Calculated properties

| Formula | Symmetry | System | Functional | Remark | Result |
|---|---|---|---|---|---|
| PdNi2InSb | P3m1 | - | HSE | - | DOS within ~0.2 eV of EF 0.398 states/eV per atom |
| NbMoN (niobium molybdenum nitride) | No. 129 | (100) facet, 6.1 Å slab | HSE | - | DOS within ~0.2 eV of EF 0.469 states/eV per atom |
| Hf₃NbCN₂(100) | No. 107 | 11.2 Å slab | HSE | - | DOS within ~0.2 eV of EF 0.354 states/eV per atom |
| Nb3W4Mo | P4mm | (110) surface, 6.7 Å film | HSE | - | DOS within ~0.2 eV of EF 0.793 states/eV per atom |
| intermetallic Sc₃Pd₂Ni(10-10) | No. 164 | 11.8 Å slab | SG4 | - | DOS within ~0.2 eV of EF 0.738 states/eV per atom |
| La3Cu | Imm2 | - | r²SCAN | - | DOS within ~0.2 eV of EF 1.075 states/eV per atom; mean carrier speed at the Fermi energy 2.689 10⁵ m/s |
| intermetallic Sc₅Co₂In₄(100) | No. 55 | 3.7 Å slab | r²SCAN | - | DOS within ~0.2 eV of EF 0.782 states/eV per atom; spin polarization near EF 33.12 %; largest local magnetic moment (spin contribution) 0.883 μ_B |
| Sc₅PS₄(001) | No. 71 | 9.1 Å slab | HISS | - | DOS within ~0.2 eV of EF 0.480 states/eV per atom |
| intermetallic Ru₃Ir₂Co | No. 164 | - | r²SCAN | - | DOS within ~0.2 eV of EF 1.007 states/eV per atom; spin polarization near EF -4.28 %; largest local magnetic moment (spin contribution) 1.981 μ_B |
| intermetallic Cu₃Sn(11-20) | No. 194 | 11.0 Å slab | GGA-PBEsol | - | DOS within ~0.2 eV of EF 0.373 states/eV per atom |
| intermetallic Sc₃Pt₂(10-10) | No. 164 | 15.7 Å slab | r²SCAN | - | DOS within ~0.2 eV of EF 0.719 states/eV per atom |
| intermetallic CaAuIn₂(010) | No. 63 | 10.8 Å slab | r²SCAN | doubtful | DOS within ~0.2 eV of EF 0.346 states/eV per atom |
| intermetallic TiTaMoIr(110) | No. 216 | 8.9 Å slab | r²SCAN+SOC | - | DOS within ~0.2 eV of EF 0.672 states/eV per atom |
| intermetallic RhCu₂Al₃(11-20) | No. 164 | 8.4 Å slab | r²SCAN | doubtful | DOS within ~0.2 eV of EF 0.340 states/eV per atom |
| intermetallic Zr₂AgAl | No. 139 | - | mBEEF | - | DOS within ~0.2 eV of EF 0.841 states/eV per atom; mean carrier speed at the Fermi energy 3.982 10⁵ m/s |
| Ti6Ni2N | C2/m | (100) surface, 5.0 Å film | DFT-LDA | - | DOS within ~0.2 eV of EF 1.547 states/eV per atom |
| AlB₂P₂As | - | (100) film, roughly 9 angstroms thick, using the ordered phase's crystallographic axes, outermost arsenic atoms replaced by antimony | DFT-LDA | - | DOS within ~0.2 eV of EF 0.151 states/eV per atom |
| Mg₂LaAs₂ (magnesium lanthanum arsenide) | - | (10-11) film, roughly 10 angstroms thick, using the ordered phase's crystallographic axes, outermost arsenic atoms replaced by bismuth | vdW-DF | - | DOS within ~0.2 eV of EF 0.562 states/eV per atom |
| CdSn3Te4 | P4/mmm | (110) surface, 12.4 Å film | r²SCAN | doubtful: the k-mesh, or the interpolation on it, may be too coarse | DOS within ~0.2 eV of EF 0.114 states/eV per atom |
| intermetallic MnCo(100) | No. 51 | 9.7 Å slab | GGA-PBEsol | - | DOS within ~0.2 eV of EF 1.325 states/eV per atom |
| KAgF₅ (potassium silver fluoride) | No. 12 | (100) facet, 8.5 Å slab | r²SCAN | - | DOS within ~0.2 eV of EF 0.068 states/eV per atom |
| LaRhSiN(100) | No. 129 | 4.0 Å slab | r²SCAN | - | DOS within ~0.2 eV of EF 0.429 states/eV per atom |
| VTaNbC3 | I4mm | (110) surface, 6.5 Å film | r²SCAN | - | DOS within ~0.2 eV of EF 0.488 states/eV per atom |
| intermetallic HfTiCu(110) | No. 129 | 4.3 Å slab | r²SCAN | - | DOS within ~0.2 eV of EF 1.529 states/eV per atom |
| intermetallic Mg₃PtPd₂Ga₃(10-10) | No. 189 | 12.0 Å slab | GGA-PBEsol | doubtful | DOS within ~0.2 eV of EF 0.430 states/eV per atom |
| intermetallic Mg₅ZnGa₆(001) | No. 71 | 19.0 Å slab | HSE | - | DOS within ~0.2 eV of EF 0.336 states/eV per atom |
| Rh4Ni3Ge | I4/mmm | (100) surface, 5.7 Å film | HSE | - | DOS within ~0.2 eV of EF 0.343 states/eV per atom; spin polarization near EF -41.62 %; largest local magnetic moment (spin contribution) 1.440 μ_B |
| intermetallic Y₂Ni₂Sn | - | (100) film, thickness ≈ 7 Å, indices referred to the ordered cell | vdW-DF-C09 | - | DOS within ~0.2 eV of EF 0.720 states/eV per atom |
| Ti7Sn4 | R-3m | (10-11) surface, 14.3 Å film | DFT-LDA | - | DOS within ~0.2 eV of EF 1.123 states/eV per atom |
| intermetallic HgSnBi₂(11-20) | No. 166 | 8.8 Å slab | optB86b-vdW | - | DOS within ~0.2 eV of EF 0.635 states/eV per atom |
| Y4CS3 | I4/mmm | - | GGA-PBEsol | - | DOS within ~0.2 eV of EF 0.293 states/eV per atom; GH 70.18 GPa; VRH-averaged elastic modulus E 172.3 GPa; c11 263.7 GPa; c12 30.02 GPa; c13 31.23 GPa |
| HfZrVS₆ (hafnium zirconium vanadium sulfide) | No. 149 | sheet, 1-layer | r²SCAN+D3(BJ) | - | DOS within ~0.2 eV of EF 0.352 states/eV per atom; spin polarization near EF 98.65 %; largest local magnetic moment (spin contribution) 1.188 μ_B |